trigonal Al5InN6 (space group P31m) by DFT (PBE) → unit cell dimension a 5.540 Å, length of lattice vector c 5.146 Å, ρ_calc 4.052 g/cm³, average nearest-neighbour interatomic distance 1.920 Å